First-principles data

Task: estimate the DFT-HSE06 result for W substituting for Mo in Ta7Mo (space group P4/mmm) (1 in 4).
Answer: near-Fermi-level density of states (DOS, window half-width ≈ 0.4 eV) 0.978 states/eV per atom

Task: estimate the DFT-HSE06 result for a neutral Zn-on-Ag antisite (site 3 of 5) in Ag12Zn3Ga (space group P4/mmm) (32-atom cell).
Answer: near-Fermi-level density of states (DOS, window half-width ≈ 0.4 eV) 0.259 states/eV per atom